Calculated properties

crystal & symmetry & case & method & remark & result \\
\hline
bismuth tin sulfide Bi4SnS4 & #12 & - & r2SCAN & - & heat of formation -0.20 eV per atom \\
WCd12 & Im-3 & - & MACE-MPA-0 (machine-learned potential) & - & longitudinal sound speed in the polycrystalline material 2.855 km s⁻¹; transverse wave speed c_T in a polycrystalline solid 1.223 km s⁻¹; θ_D^el 146.4 K \\
Sc5SeO4 & #166 & - & HSE06 & - & calculated VBM–CBM gap 0.00 eV \\
Hf2TiSe3Te3 & #156 & - & rev-vdW-DF2 & - & heat of formation -1.04 eV per atom \\
Pd-Pb compound Pd2Pb & #194 & -2% biaxial strain in the (0001) plane & r2SCAN & - & cell volume per atom 17.6 Å³ per atom \\
ZrTiSe4 & P2/m & - & r²SCAN+D3(BJ) & - & shortest center-to-vertex distance in the Zr coordination polyhedron 2.667 Å; maximum distance from Zr to its first-shell neighbors 2.668 Å \\
X2-Y2SiO5 & C2/c & +0.5% biaxial strain in the (010) plane & r2SCAN & - & electron effective mass 0.59 m₀ \\
Ta-Nb-Ir compound TaNbIr6 & #187 & - & RPA@r²SCAN & - & heat of formation -0.71 eV per atom \\
thallium fluoride TlF & #63 & - & r2SCAN & doubtful: it includes the strain energy of another functional's geometry & energy relative to the Pbcm phase 14.86 meV per atom \\
C10H6S2 & #2 & - & HSE06+D3(BJ) & - & calculated VBM–CBM gap 3.18 eV \\
eta-UO3 & - & +3.6% shear strain between [100] and [010] & PBEsol & - & lowest q = 0 optical phonon frequency ν_opt (minus sign if imaginary) 64.28 cm⁻¹; average ε_∞ 6.814; isotropically averaged refractive index n(λ → ∞) 2.610 \\
Cs2Ca2PAs & #99 & on the lattice of Cs2Sr2PAs & LAK & - & calculated VBM–CBM gap 1.61 eV \\
Ga3Al5As8 & Cm & +0.75% uniaxial strain along [001] & HSE06@PBE & - & calculated VBM–CBM gap 1.77 eV \\
potassium barium arsenide KBaAs & #189 & - & MS2 & - & heat of formation -0.78 eV per atom \\
gold copper sulfide AuCu2S2 & #139 & - & r²SCAN+D3(BJ) & - & heat of formation -0.16 eV per atom \\
yttrium nickel aluminum silicide Y2Ni4AlSi3 & #115 & - & PET-OMat-S (machine-learned potential) & - & heat of formation -0.82 eV per atom \\